Crystal, System, Functional, Remark, Quadrupole coupling C_Q of ¹⁷O [MHz]
amorphous In-Zn oxide (In:Zn = 2:1), "O atom (bonded to 3 In; 3.66 Å from the defect) at interstitial H (charge +1; as a hydroxyl; nearest metals In at 2.7 Å, In at 2.8 Å, Zn at 2.8 Å, In at 2.9 Å and In at 3.1 Å)", HSE06 on r2SCAN geometries, such values missed their lab check; a learned potential made the glass, 4.31